Computed values

| formula | space group | system | experiment | method | result |
|---|---|---|---|---|---|
| ZrNbRe2 | P4/mmm | +1.12% shear deformation between [100] and [001] | - | DFT (PBEsol) | N(E) within ~0.2 eV of EF 0.588 states/eV per atom; mean carrier speed at the Fermi energy 5.504 10⁵ m/s; energy difference ΔE with respect to the unstrained lattice 0.619 meV per atom; shear stress τ 1.089 GPa |
| Y2HfP3 | P-3m1 | - | - | HSE06 hybrid DFT | N(E) within ~0.2 eV of EF 0.215 states/eV per atom; arithmetic mean of the Voigt and Reuss shear moduli 77.39 GPa; Hill Young's modulus EH 188.0 GPa; C11 206.9 GPa; C12 52.16 GPa; C13 69.61 GPa |
| hexagonal tungsten carbide | - | uniaxial strain ∥ [0001]: +2.4%, transverse dimensions constant | - | WC | N(E) within ~0.2 eV of EF 0.138 states/eV per atom |
| AgCuSn | Amm2 | - | - | r2SCAN meta-GGA | N(E) within ~0.2 eV of EF 0.311 states/eV per atom; mean carrier speed at the Fermi energy 10.24 10⁵ m/s; direction-averaged ωp 7.652 eV; direction-averaged ρλ 10.03 10⁻¹⁶ Ω m² |
| EuOF (europium oxyfluoride) | R-3m | - | - | DFT (PBEsol) | N(E) within ~0.2 eV of EF 1.581 states/eV per atom; spin polarisation in the vicinity of the Fermi level 100 %; maximum local spin moment 6.050 μB |
| NiCu2Pt | P4/mmm | on the lattice of NiCu2In | - | r2SCAN-L | N(E) within ~0.2 eV of EF 1.250 states/eV per atom; mean carrier speed at the Fermi energy 2.692 10⁵ m/s; maximum local spin moment 0.022 μB |
| TaNi6Ga | P4/mmm | - | - | HSE06 hybrid DFT | N(E) within ~0.2 eV of EF 0.130 states/eV per atom |
| Sr2Bi3 | Immm | on the lattice of Ba2Bi3 | - | DFT (PBEsol) | N(E) within ~0.2 eV of EF 0.464 states/eV per atom |
| TiNbZn2 | P4/mmm | +2% [100] uniaxial strain | - | OFR2 | N(E) within ~0.2 eV of EF 0.652 states/eV per atom; mean carrier speed at the Fermi energy 3.941 10⁵ m/s; energy difference ΔE with respect to the unstrained lattice 2.993 meV per atom; uniaxial normal stress (compression negative) 2.660 GPa |
| Ru2Al3 | I4/mmm | +3.38% shear deformation between [100] and [001] | - | r2SCAN+rVV10 | N(E) within ~0.2 eV of EF 0.249 states/eV per atom |
| awaruite (Ni3Fe) | - | - | ordered moment = 3 μB (for Fe, ordered alloy, approximate value, neutron scattering) | HSE06 hybrid DFT | N(E) within ~0.2 eV of EF 0.171 states/eV per atom; spin polarisation in the vicinity of the Fermi level 29.38 %; maximum local spin moment 3.569 μB |
| ordered Ba0.5Ca0.5Zn0.5Mg0.5 | F-43m | - | - | r2SCAN+rVV10 | N(E) within ~0.2 eV of EF 0.854 states/eV per atom; mean carrier speed at the Fermi energy 3.798 10⁵ m/s |